Computed values

| Formula | Space group | Theory | Calculated bandgap energy [eV] |
|---|---|---|---|
| Fr2PoCl4Br2 | I4/mmm | HSE12 | 4.13 |